Computed values

crystal  case  method  remark  lower limit of log10 of the uptake rate on Cu(111) over that on SiO2 (150 °C)  lower limit of log10 of the uptake rate on Cu(111) over that on SiO2 (250 °C)  upper limit of log10 of the uptake rate on Cu(111) over that on SiO2 (150 °C)  upper limit of log10 of the uptake rate on Cu(111) over that on SiO2 (250 °C)
clean Cu(111) compared with amorphous SiO2 with an OH density of 4.1 nm⁻²  initial uptake of tetrakis(dimethylamido)zirconium after the inhibitor butanethiol (100 Pa; a full layer wherever it stays), p_precursor = 10 Pa  transition-state theory on rev-vdW-DF2//r²SCAN+rVV10 (no better than guessing on published processes)  this method missed its lab check on sticking probabilities; first steps on ideal surfaces, not a film's selectivity; one patch of a glass that a learned potential made; the limits are for a further step that takes 1 s or no time; the slab has a lower form; this approach missed its lab check on selectivity; uptake on Cu(111) is rough; uptake on SiO2 may be too high  -41.7  -35.4  -34.3  -29.4